crystal; space group; system; method; remark; result
MoCr3B4; Pm; -; RPA@PBEsol; doubtful: it includes the strain energy of another functional's geometry; formation enthalpy -0.45 eV/atom
tetragonal Ag2HgGeS4; I-42m, no. 121; -; DFT-HSE06; -; calculated energy band gap 1.31 eV
trigonal RbNiO6I; P312, no. 149; pressure: 4.5 GPa; DFT-r2SCAN; -; median photon energy hν for optical transitions 4.515 eV
monoclinic Si5Ge6C; Pm, no. 6; -; DFT-r2SCAN; -; formation enthalpy 0.18 eV/atom
triclinic C5H4P2O3Te2; P-1, no. 2; -; rVV10; -; "density 2.946 g cm⁻³; mean nearest-neighbour distance 1.437 angstrom; cell length a 7.833 angstrom; length of lattice vector b 8.008 angstrom; unit cell dimension c 8.255 angstrom; mean bond length between the P site and its 2 nearest neighbours 1.425 angstrom"
MoIr2Co; Cmcm; -; DFT-PBEsol; -; calculated energy band gap 0.00 eV
CuGa2PSe2; I-4m2; -; DFT-HSE06; -; calculated energy band gap 1.33 eV
orthorhombic YSc2AlN4; Pmmm, no. 47; -; DFT-r2SCAN; -; V/N 11.5 Å³ per atom
trigonal BaRhWO6; P312, no. 149; -; MACE-MPA-0 (machine-learned potential); -; compression modulus 74 GPa
VCo7; P-6m2; -; optB86b-vdW; doubtful; "N(E) within ~0.2 eV of EF 0.997 states/eV per atom; degree of spin polarisation around EF -50.33 %; max. atomic spin moment ms 1.489 μ_B"
rhombohedral graphite (C); R-3m; +1.5% uniaxial strain along [11-20]; GFN1-xTB (tight binding); -; "energy relative to the unstrained structure 6.250 meV/atom; applied uniaxial stress (σ > 0 for tension) 15.48 GPa"
monoclinic Ba3TaSe6; C2/m, no. 12; -; DFT-r2SCAN; -; V/N 32.2 Å³ per atom
rhombohedral Ti3V3MoNi; R-3, no. 148; -; DFT-r2SCAN; -; N(E) within ~0.4 eV of EF 1.140 states/eV per atom
rhombohedral Co5In2Ni; R3m, no. 160; -; WC; -; net magnetic moment μ 1.03 μB per atom
monoclinic Sb2TeSeS; C2/m, no. 12; -; PET-OMat-S+D3(BJ) (machine-learned potential); -; formation enthalpy -0.26 eV/atom
tetragonal ZrNbCoSi2; I-4m2, no. 119; -; DFT (LDA); doubtful: it includes the strain energy of another functional's geometry; formation enthalpy -0.49 eV/atom
hexagonal Ta4V3; P6/mmm, no. 191; -; DFT-r2SCAN; -; V/N 16.2 Å³ per atom
tetragonal La2Co4GeSb3; P-4m2, no. 115; -; DFT-PBEsol; -; minimum optical phonon frequency ω_min at the Γ point (imaginary modes negative) 61.09 cm-1
FePd3B4; Pmm2; -; TM; -; net magnetic moment μ 0.19 μB per atom
La2YIn3Te6; C2/m; -; DFT-HSE06; -; calculated energy band gap 0.66 eV
orthorhombic V4CrMo; Cmmm, no. 65; -; DFT-PBEsol; -; θD from elastic constants 406.5 K
tetragonal NpNi2Si2; I4/mmm, no. 139; -; DFT (LDA); not the ground state; net magnetic moment μ 0.67 μB per atom
Cr3Fe2Pt; P3m1; -; DFT-PBEsol; -; minimum optical phonon frequency ω_min at the Γ point (imaginary modes negative) -70.24 cm-1
tetragonal La2Rh4PtBi3; P-4m2, no. 115; -; AM05; -; N(E) within ~0.2 eV of EF 0.487 states/eV per atom